We ran r2SCAN+rVV10 on a surface As atom (bonded to 3 Ga, and to Hf of the adsorbate; 0.3 Å below the adsorbate-free surface's top heavy atom; one of 2 alike) beside the adsorbed product of the step Hf(NMe2)4 → Hf(NMe2)3* + NMe2* on clean GaAs(110) slab (at a coverage of 0.74/nm²) (remark: the product may have lower forms) and found that its shortest bond length As-Ga is 2.40 Å, its longest bond length As-Ga is 2.57 Å and its bond length As-Hf (to the adsorbate) is 2.69 Å.